Simulation summary

clean W(110), surface W atom (bonded to 10 W, and to Cl and In of the adsorbate; 0.1 Å above the adsorbate-free surface's top heavy atom) beside reacted InCl3 (split into In (on W) and 3 × Cl (on W)), 0.88 nm⁻² coverage
functional: RPBE ΔSCF on r2SCAN+rVV10 geometries
remark: its lab check passed, but had no case like this; other products may be lower
W 4f7/2 core-level binding energy relative to E_F (calibrated against one experimental peak): 31.32 eV
W 4f7/2 binding energy shift relative to the substrate peak: -0.07 eV